First-principles data

RPBE run on Co (P63/mmc, No. 194), interstitial oxygen atom, ferromagnetic, p(O2) = 1 bar, assuming no compound formation (remark: this method missed its lab check on heats of solution) finished: log₁₀ solubility of O (O/host atomic ratio) at 100 °C = -8.6, log₁₀ solubility of O (O/host atomic ratio) at 400 °C = -6.9, log₁₀ solubility of O (O/host atomic ratio) at 800 °C = -6.0
RPBE on rescaled r²SCAN geometries run on TiAl3 (I4/mmm, No. 139), interstitial oxygen atom, at 1 bar O2, assuming no compound formation (remark: not checked against measurements; beyond the dilute limit, so only a formal value) finished: log₁₀ solubility of O (O/host atomic ratio) at 100 °C = 19.0, log₁₀ solubility of O (O/host atomic ratio) at 400 °C = 8.7, log₁₀ solubility of O (O/host atomic ratio) at 800 °C = 4.0
r2SCAN run on Pt (Fm-3m), O trapped at a vacancy, vacancies in equilibrium, under 1 bar of O2, if no compound forms (remark: not checked against measurements; run without spin, though r2SCAN would give the crystal moments) finished: log₁₀ solubility of O (O/host atomic ratio) at 100 °C = -18.4, log₁₀ solubility of O (O/host atomic ratio) at 400 °C = -11.9, log₁₀ solubility of O (O/host atomic ratio) at 800 °C = -8.8
r2SCAN run on Ag (Fm-3m, No. 225), O at a vacancy trap site, equilibrated vacancies, P_O2 = 1 bar, provided no compound phase forms (remark: not checked against measurements) finished: log₁₀ solubility of O (O/host atomic ratio) at 100 °C = -9.4, log₁₀ solubility of O (O/host atomic ratio) at 400 °C = -6.6, log₁₀ solubility of O (O/host atomic ratio) at 800 °C = -5.1
RPBE on rescaled r²SCAN geometries run on Cu (Fm-3m), O trapped at a vacancy, vacancies in equilibrium, under 1 bar of O2, if no compound forms (remark: not checked against measurements) finished: log₁₀ solubility of O (O/host atomic ratio) at 100 °C = -11.9, log₁₀ solubility of O (O/host atomic ratio) at 400 °C = -8.1, log₁₀ solubility of O (O/host atomic ratio) at 800 °C = -6.2
r²SCAN+rVV10 on rescaled r²SCAN geometries run on W (Im-3m, No. 229), interstitial oxygen atom, p(H2O) = p(H2) = 1 bar, assuming no compound formation (remark: the same calculation in r2SCAN missed its lab check on heats of solution) finished: log₁₀ solubility of O (O/host atomic ratio) at 100 °C = -43.9, log₁₀ solubility of O (O/host atomic ratio) at 400 °C = -25.1, log₁₀ solubility of O (O/host atomic ratio) at 800 °C = -16.2
r2SCAN run on CoSi (P213), interstitial O, under 1 bar of O2, if no compound forms (remark: not checked against measurements) finished: log₁₀ solubility of O (O/host atomic ratio) at 100 °C = -21.9, log₁₀ solubility of O (O/host atomic ratio) at 400 °C = -14.3, log₁₀ solubility of O (O/host atomic ratio) at 800 °C = -10.7
RPBE on rescaled r²SCAN geometries run on PtAl2 (Fm-3m, No. 225), interstitial oxygen atom, at 1 bar O2, assuming no compound formation (remark: not checked against measurements; a lower, broken-up form of the interstitial isn't counted; beyond the dilute limit, so only a formal value) finished: log₁₀ solubility of O (O/host atomic ratio) at 100 °C = 13.0, log₁₀ solubility of O (O/host atomic ratio) at 400 °C = 5.6, log₁₀ solubility of O (O/host atomic ratio) at 800 °C = 2.2
RPBE on rescaled r²SCAN geometries run on Ru (P63/mmc, No. 194), O at a vacancy trap site, equilibrated vacancies, P_O2 = 1 bar, provided no compound phase forms (remark: not checked against measurements) finished: log₁₀ solubility of O (O/host atomic ratio) at 100 °C = -27.8, log₁₀ solubility of O (O/host atomic ratio) at 400 °C = -17.4, log₁₀ solubility of O (O/host atomic ratio) at 800 °C = -12.5
r²SCAN+rVV10 on rescaled r²SCAN geometries run on Os (P63/mmc, No. 194), interstitial oxygen atom, p(H2O) = p(H2) = 1 bar, assuming no compound formation (remark: the same calculation in r2SCAN missed its lab check on heats of solution) finished: log₁₀ solubility of O (O/host atomic ratio) at 100 °C = -67.4, log₁₀ solubility of O (O/host atomic ratio) at 400 °C = -38.4, log₁₀ solubility of O (O/host atomic ratio) at 800 °C = -24.8
PBEsol on rescaled r²SCAN geometries run on Ti (P63/mmc, No. 194), interstitial oxygen atom, at 1 bar O2, assuming no compound formation (remark: the same calculation in r2SCAN missed its lab check on heats of solution; beyond the dilute limit, so only a formal value) finished: log₁₀ solubility of O (O/host atomic ratio) at 100 °C = 73.8, log₁₀ solubility of O (O/host atomic ratio) at 400 °C = 38.8, log₁₀ solubility of O (O/host atomic ratio) at 800 °C = 22.6
PBEsol on rescaled r²SCAN geometries run on HfN (Fm-3m), interstitial O, under 1 bar of O2, if no compound forms (remark: not checked against measurements; beyond the dilute limit, so only a formal value) finished: log₁₀ solubility of O (O/host atomic ratio) at 100 °C = -1.4